Simulation summary

Within r²SCAN+rVV10, a surface Ta atom (bonded to 10 Ta, and to S of the adsorbate; 0.1 Å above the adsorbate-free surface's top heavy atom; one of 2 alike) beside intact adsorbed EtSH on bare Ta(110) (coverage 0.81 per nm²) (remark: at best metastable, as a reacted form is lower) is found to have a length of the shortest tantalum–tantalum bond of 2.80 Å, a max. Ta-Ta bond distance of 3.34 Å and a Ta(surface)-S(adsorbate) bond distance of 2.50 Å.